First-principles data

- β-Si3N4, Os_{Si}, charge -1, spin 1/2, about Cs symmetry, nucleus: N with 2 Si at 1.66 to 1.68 Å and 1 Os at 2.01 Å, 2.01 Å from the atom with the most spin, mean of 2 alike: HSE06 a_iso(¹⁴N) 1.55 MHz, dipolar hyperfine coupling T of ¹⁴N (A∥ = A_iso + 2T) 3.27 MHz, ¹⁴N quadrupole coupling constant e²qQ/h -1.95 MHz, asymmetry parameter η 0.43, Voronoi spin population of the atom 0.070 electrons, s contribution to the site's PAW-sphere spin magnetisation 0.001 electrons
- In-Ga-Zn oxide (amorphous, 5:1:6 metal atomic ratio), O atom (bonded to 3 In at 2.06 to 2.11 Å), non-defective cell, melt-quench realization 6: r2SCAN with semicore states (remark: such values missed their lab check; a learned potential made the glass) C_Q (e²qQ/h) of ¹⁷O 4.89 MHz
- transition state of the gas-phase ligand exchange Ir(hfac)(CO)2 + SiH2Cl2 → IrCl(CO)2 + SiH2ClOC(CF3)(CHC(CF3)(O)), singlet path; hfac: hexafluoroacetylacetonate: ωB97X-D3(BJ) r_Ir–O (breaking bond) 2.13 Å, Ir–O Mayer BO (bond being broken) 0.30, r_Si–Cl (breaking bond) 2.37 Å, Si–Cl Mayer BO (bond being broken) 0.64, length of the forming Ir–Cl bond 2.37 Å, forming-bond Ir-Cl Mayer BO 0.52
- elementary step *HF → *F + *H on Rh(100): r2SCAN+rVV10//rev-vdW-DF2 (remark: not checked against measurements) reaction energy for separately adsorbed reactants and products -0.67 eV